Formula & Space group & System & Method & Remark & Result \\
\hline
hexagonal La2O3 & P-3m1 & Y on La's site next to Y on La's site, charge -1, spin 1/2, about C1 symmetry, nucleus: La with 7 O at 2.31 to 2.77 Å, 6.65 Å from the atom with the most spin & r²SCAN on HSE06 geometries & the defect's images may have set the spin's place; the isotropic part lacks core polarization & A_iso(¹³⁹La) 13.5 MHz; ¹³⁹La dipolar hyperfine term A_dip (A∥ = A_iso + 2A_dip) -0.33 MHz \\
hydroxylated m-HfO2(001) slab with 7.6 bridge-bonded OH per nm² of surface & - & Hf atom (bonded to 3 N and 2 C, and to 2 O of the surface) of intact adsorbed HfCp(NMe2)3, areal coverage of 0.95 per square nanometer & HSE06 ΔSCF on r²SCAN+rVV10 geometries & not checked against measurements; partly dissociated, with a bond stretched by over 18%; at best metastable, as a reacted form is lower; less sure for a transition metal in a compound & Hf 4f7/2 core-electron binding energy shift (ΔCEBE) from Hf attached to 3 N and 5 C in gaseous (C5H5)Hf[N(CH3)2]3 0.33 eV \\